According to HSE06+SOC, rhombohedral AgBiS$_{2}$ (R$\bar{3}$m) has an intrinsic thermopower at 600 K of 128 uV/K and an intrinsic thermopower at 900 K of 146 uV/K.